When monoclinic LaYO3 (Cm, #8) is calculated with DFT (LDA), the atomic volume is 14.7 A^3/atom.